Task: estimate the GGA-PBEsol result for the (010) face of PdNi₂ intermetallic (Immm, No. 71) (slab thickness = 7.0 Å).
Answer: DOS near EF (about ±0.2 eV) 1.745 states/eV per atom, spin polarization around the Fermi energy -78.49 % and maximum spin magnetic moment on a single atom 0.785 μ_B

Task: estimate the GGA-PBE result for titanium incorporated on the scandium sublattice (Ti(Sc)) in scandium indium aluminum oxide (ScInAl₂O₆) (R3, No. 146) (substitution level 1/4).
Answer: calculated maximum bandgap in the neighbourhood of the Fermi energy 3.524 eV and calculated occupied-unoccupied gap 0.171 eV

Task: estimate the GGA-PBE result for ordered Hf₀.₅Zr₀.₅Ge (Pmmn, No. 59).
Answer: volume 19.2 Å^3/atom

Task: estimate the r2SCAN+rVV10 result for tantalum molybdenum nitride (TaMoN₂) (P-6m2, No. 187).
Answer: DOS near EF (about ±0.4 eV) 0.419 states/eV per atom

Task: estimate the GGA-PBE result for the (10-10) face of hafnium nickel antimonide (HfNi₂Sb) (P6₃/mmc, No. 194) (slab thickness = 7.3 Å).
Answer: average distance from each atom to its closest neighbor 2.451 Å, extent of the slab's atomic coordinates along the surface normal 5.661 Å and shortest interatomic distance 2.340 Å

Task: estimate the SevenNet-0 (machine-learned potential) result for a Cu₄OS(110) slab (P-43m, No. 215) (slab thickness = 6.4 Å).
Answer: surface formation energy 0.55 J/m2

Task: estimate the DFT-LDA result for a Fe(110) slab (Fm-3m, No. 225) (slab thickness = 8.4 Å) (remark: doubtful).
Answer: DOS near EF (about ±0.2 eV) 1.997 states/eV per atom

Q: What does PBEsol0 give for BiSb₃Se₂Te₄ (Cm, No. 8)?
A: The calculated maximum bandgap in the neighbourhood of the Fermi energy is 0.865 eV and the calculated occupied-unoccupied gap is 0.865 eV.

Task: estimate the PET-OMat-S (machine-learned potential) result for the (110) face of molybdenum cobalt silicide (MoCoSi) (F-43m, No. 216) (slab thickness = 7.8 Å).
Answer: surface formation energy 1.89 J/m2

Q: What does GGA-PBEsol give for hafnium tin oxide (HfSnO₄) (I4₁/a, No. 88)?
A: The volume is 11.3 Å^3/atom.

Q: What does GGA-PBEsol give for a neutral vacant aluminum site (Va(Al)) in elpasolite (AlNaK₂F₆) (relative to the pure elements, supercell of 40 atoms)?
A: The ΔEf is 17.02 eV.

Task: estimate the HSE03 result for the (010) face of aluminum indium gallium antimonide (Al₂InGa₃Sb₆) (Cm, No. 8) (slab thickness = 13.1 Å).
Answer: calculated E_gap 1.00 eV

Q: What does HSE03 give for a sheet of InSbSeTe2 (R3m) (2 layers)?
A: The calculated minimum direct energy gap is 0.499 eV.

Q: What does EAM (force field) give for the (10-10) face of Al₂Cu intermetallic (P-3m1, No. 164) (slab thickness = 9.8 Å)?
A: The surface formation energy is 1.24 J/m2.

Q: What does SCAN give for a neutral Si vacancy (site 4 of 8) in GeSi8C3 (Cm) (36-atom cell)?
A: The DOS near EF (about ±0.4 eV) is 0.138 states/eV per atom.

Task: estimate the r2SCAN0 result for strontium titanium tin oxide (Sr₂TiSnO₆) (Fm-3m, No. 225).
Answer: calculated E_gap 5.80 eV

Task: estimate the GGA-PBE result for a Ge₂Sc₂Se₂Te₃(010) slab (Cm, No. 8) (slab thickness = 8.5 Å) (remark: doubtful: it includes the strain energy of another functional's geometry).
Answer: surface formation energy 0.20 J/m2

Task: estimate the HSE result for aluminum incorporated on the silicon sublattice (Al(Si)) (site 1 of 2) in Ge₃SiC (R3m, No. 160) (substitution level 1/8) (remark: doubtful).
Answer: net magnetic moment of the simulation cell (spin only) 0.492 μ_B and maximum spin magnetic moment on a single atom 0.046 μ_B

Task: estimate the GGA-PBEsol result for the (10-10) surface of PtPb (P63/mmc) (14.9 Å film).
Answer: surface formation energy 0.81 J/m2

Task: estimate the GGA-PBE result for a neutral Ga vacancy (site 1 of 2) in YBiGa2O6 (R3) (30-atom cell).
Answer: average outward breathing displacement of the defect's nearest neighbours 0.242 Å and maximum host-atom displacement 0.406 Å

Q: What does PET-OMAD-S (machine-learned potential) give for In₄PN₃ (P-43m, No. 215)?
A: The K0 is 107 GPa.

Task: estimate the GGA-PBE result for ordered Sn₀.₅Si₀.₅O₂ (C2, No. 5).
Answer: K0 18 GPa

Task: estimate the GGA-PBE result for a rutile-type ZrO₂(100) slab (P4₂/mnm, No. 136) (slab thickness = 12.3 Å).
Answer: ionization energy 7.51 eV

Task: estimate the GGA-PBEsol result for an In₃NPAs(11-20) slab (P3m1, No. 156) (slab thickness = 6.0 Å).
Answer: ionization energy 5.00 eV

Task: estimate the GGA-PBE result for an In₃PAsSb(100) slab (Imm2, No. 44) (slab thickness = 6.6 Å).
Answer: surface formation energy 0.46 J/m2

Q: What does DFT-LDA give for the (001) surface of beta-tin Si (I41/amd) (6.6 Å film)?
A: The work function Φ is 4.48 eV.
As measured, Si (Fd-3m) has a work function of 4.8 eV (single crystal, (001) face, clean 2x1 reconstructed surface, doping below 1e18 cm-3, photoemission yield spectroscopy).

Task: estimate the MACE-MPA-0 (machine-learned potential) result for CoPd (R-3m).
Answer: enthalpy of formation 0.10 eV/atom

Task: estimate the GGA-PBE result for a neutral vacant oxygen site (Va(O)) (site 3 of 6) in ordered Hf₀.₂₅Zr₀.₇₅O₂ (Pmm2, No. 25) (24 atoms per supercell).
Answer: maximum host-atom displacement 0.108 Å

Q: What does r²SCAN give for titanium tungsten aluminum carbide (Ti₃W₃Al₂C₄) (P-3m1, No. 164)?
A: The DOS near EF (about ±0.4 eV) is 0.323 states/eV per atom.

Q: What does PBE0@PBE give for a 2D sheet of Sb₂S₃ (Pnma, No. 62) (2-layer)?
A: The ionization energy is 6.05 eV.

Q: What does GGA-PBE give for Nb₃TiC₂N₂ (P-6m2, No. 187)?
A: The volume is 10.7 Å^3/atom.

Q: What does PBE+D3(BJ) give for a neutral Mg vacancy in MgGeN2 (P3m1) (36-atom cell, from the pure elements) (remark: doubtful: it includes the strain energy of another functional's geometry)?
A: The ΔEf is 6.17 eV.